{"compound": "Nb2NiS6", "space_group": "C2/m", "method": "r2SCAN+rVV10", "abs. cross section per particle volume (small sphere in water, 400–700 nm) [μm²/μm³]": 8.9, "abs. cross section per particle volume (small sphere in water, 700–1350 nm) [μm²/μm³]": 3.7}
{"compound": "La3Mg4Al2", "space_group": "C2/m", "method": "r2SCAN meta-GGA", "abs. cross section per particle volume (small sphere in water, 400–700 nm) [μm²/μm³]": 20, "abs. cross section per particle volume (small sphere in water, 700–1350 nm) [μm²/μm³]": 5.4}
{"compound": "ScTiRuRh", "space_group": "P4mm", "method": "r2SCAN meta-GGA", "abs. cross section per particle volume (small sphere in water, 400–700 nm) [μm²/μm³]": 11, "abs. cross section per particle volume (small sphere in water, 700–1350 nm) [μm²/μm³]": 4.6}
{"compound": "Y3Ni2Ge2", "space_group": "Immm", "method": "r2SCAN meta-GGA", "abs. cross section per particle volume (small sphere in water, 400–700 nm) [μm²/μm³]": 22, "abs. cross section per particle volume (small sphere in water, 700–1350 nm) [μm²/μm³]": 5.8}